First-principles data

PBEsol predicts that Mg3HfTiMnN6 (space group C2) (remark: doubtful: the gap is so narrow that the bands may be inverted) has a conduction-band effective mass of 0.43 m0. MGGAC predicts that SnTi3 (space group Pm-3m) has a density of states within about 0.4 eV of the Fermi energy of 1.304 states/eV per atom. r2SCAN+D3(BJ) gives CaSe2O5(001) surface (space group C2/c) (13.4 Å film) a valence band maximum below the vacuum level of 6.8 eV. r2SCAN predicts that the Hf_Nb defect in A15 Nb3Si (1 in 24) has a lattice constant a of 5.110 Å, a doped-site bond distance d_avg, averaged over the 14 nearest neighbours of 2.993 Å and an atomic volume change ΔΩ/Ω_0 of 0.658 %. PBEsol gives Ag6Pt7(10-11) surface (space group R-3m) (4.5 Å film) a WF of 5.0 eV. optB88-vdW predicts that a (10-10) thin film of SnIn2Rh2 (about 8 Å thick (on the ordered crystal's own axes)) has a density of states within about 0.2 eV of the Fermi energy of 0.557 states/eV per atom. AM05 gives MoCs2F5 (space group P4/mmm) a maximum local spin moment of 2.516 Bohr magnetons. r2SCAN gives Al3ZnBa(100) surface (space group I-4m2) (11.2 Å film) a density of states within about 0.2 eV of the Fermi energy of 0.471 states/eV per atom. HSE06 predicts that Rh2SrSiAs(100) surface (space group I4mm) (8.2 Å film) has a theoretical E_gap of 0.0 eV. r2SCAN gives the Mn_Cu defect in Cu2LaMg6 (space group P4/mmm) (25% Mn) a lattice constant a of 4.381 Å, a lattice constant c of 10.41 Å, a doped-site bond distance d_avg, averaged over the 5 nearest neighbours of 2.776 Å and an atomic volume change ΔΩ/Ω_0 of 1.958 %. HSE06 gives Ru3Zr2Hf (space group P-3m1) a theoretical E_gap of 0.0 eV. PBEsol predicts that the neutral V_Y defect (next to 1 P, 2 Pt and 3 Se) in Pt3Y8PSe4 (space group R-3m) (32-atom cell, from the pure elements) has a formation enthalpy of 3.1 eV. r2SCAN gives SnTi2Mg (space group P4/mmm) a lattice constant a of 4.145 Å and a lattice constant c of 4.339 Å. PET-MAD-S 1.6+D3(BJ) (machine-learned potential) predicts that AuCsF6(11-20) surface (space group R-3) (8.0 Å film) has a surface energy γ of 0.2 J/m². r2SCAN+rVV10 predicts that Hf2VS6 (space group P-31m) has a spin polarization near the Fermi level of 82.34 % and a maximum local spin moment of 1.197 Bohr magnetons. mTASK gives the neutral Rb_i defect in NaRbTeBr6 (space group P312) (27-atom cell) a net μ_spin per cell of 1 Bohr magnetons and a maximum local spin moment of 0.174 Bohr magnetons. PET-OMat-S (machine-learned potential) predicts that the Co_Pt defect (next to 3 Hf, 1 In and 8 Pt) in InPt4Hf (space group P21/m) (1 in 16) has an energy of substitution of 1.0 eV. HSE06 predicts that NiRb2Cl5 (space group I4mm) has a ΔH_f of -1.5 eV atom⁻¹. r2SCAN predicts that CoI2O6(001) surface (space group P21) (9.3 Å film) has an EA of 3.3 eV. r2SCAN+D3(BJ) predicts that SnMoNb6 (space group Pm-3) has a density of states within about 0.4 eV of the Fermi energy of 0.684 states/eV per atom. DD-r2SCANH predicts that AgS2 (space group Cc) has a theoretical maximum bandgap in the neighbourhood of the Fermi energy of 2.830 eV and a theoretical ε(lowest unoccupied) − ε(highest occupied) of 2.830 eV. HSE03 gives the neutral V_Sb defect (3-fold site) in a sheet of Sb2S3 (30-atom cell) a theoretical maximum bandgap in the neighbourhood of the Fermi energy of 0.924 eV, a theoretical ε(lowest unoccupied) − ε(highest occupied) of 0.763 eV, a net μ_spin per cell of 1 Bohr magnetons and a maximum local spin moment of 0.194 Bohr magnetons. LDA gives RuSbAs(100) surface (space group P21/c) (10.8 Å film) (remark: doubtful: it includes the strain energy of another functional's geometry) a surface energy γ of 1.4 J/m². r2SCAN gives Ga2BaSi2(110) surface (space group Cmcm) (11.9 Å film) a surface energy γ of 0.9 J/m².